The (001) surface of CaIrO3 (Pnma) (10.5 Å film) was studied in DFT (PBEsol), where its density of electronic states g(E) within roughly 0.2 eV on either side of the Fermi level equals 0.700 states/eV per atom. Within r²SCAN+SOC, the (11$\bar{2}$0) surface of La$_2$CuZnSi$_2$ (P$\bar{6}$m2, No. 187) (8.3 Å thick) is found to have a density of electronic states g(E) within roughly 0.2 eV on either side of the Fermi level of 0.688 states/eV per atom. Pt2Pd3Zn2 (C2/m) was studied in mBEEF, where its density of electronic states g(E) within roughly 0.2 eV on either side of the Fermi level equals 0.621 states/eV per atom. Within DFT (r2SCAN), the (001) surface of Ti$_6$CoCu$_5$ (C2/m, No. 12) (18.9 Å thick) is found to have a density of electronic states g(E) within roughly 0.2 eV on either side of the Fermi level of 0.807 states/eV per atom, a spin polarisation of the electronic states near the Fermi level of 22.10 % and a largest atomic spin magnetic moment of 1.557 μ_B. The (110) surface of RuCo4Ni (Amm2) (5.3 Å film) was studied in DFT (r2SCAN), where its density of electronic states g(E) within roughly 0.2 eV on either side of the Fermi level equals 0.870 states/eV per atom, its spin polarisation of the electronic states near the Fermi level equals -52.78 % and its largest atomic spin magnetic moment equals 2.172 μ_B. The (001) surface of VNiGe (P2$_1$/m, No. 11) (13.4 Å thick) was studied in TM, where its density of electronic states g(E) within roughly 0.2 eV on either side of the Fermi level equals 0.761 states/eV per atom. Within optB88-vdW, the (100) surface of TiIrAu (C2/m) (8.7 Å film) is found to have a density of electronic states g(E) within roughly 0.2 eV on either side of the Fermi level of 1.031 states/eV per atom. The (101) surface of Ti$_2$TaNi$_2$Al$_5$ (P4/mbm, No. 127) (7.1 Å thick) was studied in hybrid DFT (HSE06), where its density of electronic states g(E) within roughly 0.2 eV on either side of the Fermi level equals 0.486 states/eV per atom. The (100) surface of CaAg$_3$In (I4mm, No. 107) (10.3 Å thick) was studied in HISS+SOC, where its density of electronic states g(E) within roughly 0.2 eV on either side of the Fermi level equals 0.423 states/eV per atom. Within PBEsol+SOC, the (100) surface of Np$_2$Pd$_2$In (P4/mbm, No. 127) (3.8 Å thick) (remark: not the ground state; doubtful) is found to have a density of electronic states g(E) within roughly 0.2 eV on either side of the Fermi level of 2.806 states/eV per atom. Within hybrid DFT (HSE06), Ag$_2$Zn$_3$Ga$_2$ (C2/m, No. 12) is found to have a density of electronic states g(E) within roughly 0.2 eV on either side of the Fermi level of 0.248 states/eV per atom. Pu$_2$Pd$_2$In (P4/mbm, No. 127) was studied in SOGGA (remark: not the ground state), where its density of electronic states g(E) within roughly 0.2 eV on either side of the Fermi level equals 3.435 states/eV per atom, its spin polarisation of the electronic states near the Fermi level equals 82.03 % and its largest atomic spin magnetic moment equals 5.134 μ_B. Within rMS-RPBEl, the (10$\bar{1}$0) surface of Pd$_6$Ge$_2$As (P$\bar{6}$2m, No. 189) (11.9 Å thick) is found to have a density of electronic states g(E) within roughly 0.2 eV on either side of the Fermi level of 0.293 states/eV per atom. Within DFT (PBEsol), the (11$\bar{2}$0) surface of YNi$_4$GaAl$_2$ (R$\bar{3}$m, No. 166) (6.0 Å thick) is found to have a density of electronic states g(E) within roughly 0.2 eV on either side of the Fermi level of 0.624 states/eV per atom. The (001) surface of Zr$_2$Zn$_3$ (Cmcm, No. 63) (4.2 Å thick) was studied in DFT (LDA), where its density of electronic states g(E) within roughly 0.2 eV on either side of the Fermi level equals 1.021 states/eV per atom. Within r²SCAN+SOC, TaGe (P213) is found to have a density of electronic states g(E) within roughly 0.2 eV on either side of the Fermi level of 0.323 states/eV per atom. Within DFT (LDA), the (11-20) surface of Ge3Si6C (R3m) (7.5 Å film) (remark: doubtful: the cells may differ in a second way, such as a distortion that only some of them made, so their differences needn't come from the stated change) is found to have a density of electronic states g(E) within roughly 0.2 eV on either side of the Fermi level of 0.236 states/eV per atom. MgRuNiAl (F$\bar{4}$3m, No. 216) was studied in MVS, where its density of electronic states g(E) within roughly 0.2 eV on either side of the Fermi level equals 0.387 states/eV per atom and its mean carrier speed at the Fermi energy equals 5.844 10⁵ m/s. Within mBEEF, the (110) surface of RuPdGa$_2$ (P4/mmm, No. 123) (10.8 Å thick) (remark: doubtful) is found to have a density of electronic states g(E) within roughly 0.2 eV on either side of the Fermi level of 0.417 states/eV per atom. Within mBEEF, the (100) surface of Sc$_2$Au$_6$In (C2/m, No. 12) (8.7 Å thick) is found to have a density of electronic states g(E) within roughly 0.2 eV on either side of the Fermi level of 0.388 states/eV per atom. Within hybrid DFT (HSE06), the (10-10) surface of Zr2TiN (P63/mmc) (11.0 Å film) is found to have a density of electronic states g(E) within roughly 0.2 eV on either side of the Fermi level of 0.663 states/eV per atom. Within DFT (PBEsol), the (11$\bar{2}$0) surface of Mg$_7$In$_2$ (P$\bar{3}$1m, No. 162) (8.3 Å thick) (remark: doubtful: the cells may differ in a second way, such as a distortion that only some of them made, so their differences needn't come from the stated change) is found to have a density of electronic states g(E) within roughly 0.2 eV on either side of the Fermi level of 0.377 states/eV per atom. Within hybrid DFT (HSE06), the (101) surface of La3Cu4P4O2 (I4/mmm) (7.9 Å film) is found to have a density of electronic states g(E) within roughly 0.2 eV on either side of the Fermi level of 0.185 states/eV per atom. The (110) surface of Co$_2$ZnSi (P4/mmm, No. 123) (7.6 Å thick) was studied in DFT (r2SCAN), where its density of electronic states g(E) within roughly 0.2 eV on either side of the Fermi level equals 0.756 states/eV per atom. FeIr$_2$ (P$\bar{3}$m1, No. 164) was studied in DFT (PBEsol), where its density of electronic states g(E) within roughly 0.2 eV on either side of the Fermi level equals 1.000 states/eV per atom, its mean carrier speed at the Fermi energy equals 4.602 10⁵ m/s, its spin polarisation of the electronic states near the Fermi level equals -1.08 %, its VRH shear modulus G equals 192.2 GPa, its E$_{VRH}$ equals 476.3 GPa and its elastic constant C$_{11}$ equals 614.6 GPa. The (001) surface of Cu4MnSe4 (I-42m) (22.2 Å film) was studied in BLYP, where its density of electronic states g(E) within roughly 0.2 eV on either side of the Fermi level equals 0.427 states/eV per atom, its spin polarisation of the electronic states near the Fermi level equals 83.52 % and its largest atomic spin magnetic moment equals 3.528 μ_B. Within DFT (r2SCAN), the (100) surface of CoAuCu$_4$Sn$_6$ (C2/m, No. 12) (18.7 Å thick) is found to have a density of electronic states g(E) within roughly 0.2 eV on either side of the Fermi level of 0.467 states/eV per atom. Within r²SCAN+SOC, MgTi$_2$Pt$_2$ (P4/mbm, No. 127) is found to have a density of electronic states g(E) within roughly 0.2 eV on either side of the Fermi level of 0.501 states/eV per atom. The (10$\bar{1}$0) surface of Au$_3$Ag$_3$Al$_2$ (P$\bar{6}$2m, No. 189) (12.5 Å thick) was studied in MS-PBEl, where its density of electronic states g(E) within roughly 0.2 eV on either side of the Fermi level equals 0.285 states/eV per atom. Y$_4$AuAl$_3$ (P4/mmm, No. 123) was studied in r²SCAN+SOC, where its density of electronic states g(E) within roughly 0.2 eV on either side of the Fermi level equals 0.577 states/eV per atom. Within DFT (LDA), Nb$_5$Mo (Cmmm, No. 65) is found to have a density of electronic states g(E) within roughly 0.2 eV on either side of the Fermi level of 1.148 states/eV per atom. Within DFT (r2SCAN), the (10-10) surface of La3Ir2PtSn3 (P-62m) (6.5 Å film) is found to have a density of electronic states g(E) within roughly 0.2 eV on either side of the Fermi level of 0.578 states/eV per atom.